With HSE06, we obtain for Mg4AuAg2 (R-3m) a density of states N(E) averaged over approximately E_F ± 0.2 eV of 0.242 states/eV per atom.